First-principles data

compound	symmetry	case	theory	result
(001) KPdPS₄ surface	#136	terminated by half a plane of K, with S beneath	r2SCAN+rVV10	tensile surface stress averaged over directions -0.1 N/m
(101) TbV₄Fe₈ surface	#139	Fe-terminated, with V beneath and, on the other side, TbV₂Fe₂-terminated, with Fe beneath	r²SCAN	mean surface energy 2.35 J/m²; mean tensile surface stress averaged over directions 1.5 N/m
alpha-quartz silicon(IV) oxide	#154	complex formed by a F-for-O substitution and an As-for-Si substitution	HSE	binding energy (positive if they attract) (As_Si(+1) + F_O(+1) → As_Si–F_O(+2)) -1.06 eV; binding energy (positive if they attract) (As_Si(-1) + F_O(+1) → As_Si–F_O(0)) 4.15 eV; binding energy (positive if they attract) (As_Si(-1) + F_O(-1) → As_Si–F_O(-2)) 0.58 eV
tetragonal rutile tin(IV) oxide	-	complex formed by an In-for-Sn substitution and a Ga-for-Sn substitution	r²SCAN	lowest energy found relative to the nearest pair (charge -2, 4.76 Å apart) -0.10 eV